SnAgTe₂ (space group No. 123), (210) surface | r2SCAN+rVV10 (remark: perhaps lowered by a distortion) | surface energy 0.43 J/m2
Tm₄S₃ (space group No. 65), (201) surface | r2SCAN meta-GGA | surface energy 0.78 J/m2
Al₂SiTe (space group No. 122), (101) surface | r2SCAN meta-GGA (remark: may be polar) | surface energy 0.82 J/m2
PtSrSi (space group No. 198), (201) surface | r2SCAN meta-GGA | surface energy 1.16 J/m2
Pt₆B (space group No. 15), (021) surface | r2SCAN meta-GGA | surface energy 1.74 J/m2
MgHgSeS (space group P3m1), (11-20) surface | r2SCAN+rVV10 | surface energy 0.42 J/m2
CuNi₆Zr₂ (space group No. 12), (112̄) surface, without spin polarization | r2SCAN meta-GGA | surface energy 2.42 J/m2
Ho4MgS7 (space group Cm), (010) surface | r2SCAN+rVV10 | surface energy 1.26 J/m2